r²SCAN gives a neutral vacant Co site (4-fold site) in titanium cobalt germanide Ti4Co7Ge6 [#229] (34 atoms/cell) an average nearest-neighbor outward relaxation at the defect site of -0.100 Å and a maximum change in position of a host atom of 0.101 Å.

r2SCAN+rVV10 predicts that a neutral S vacancy in SrTlSCl [R3m] (28-atom cell) has an average nearest-neighbor outward relaxation at the defect site of -0.146 Å and a maximum change in position of a host atom of 0.382 Å.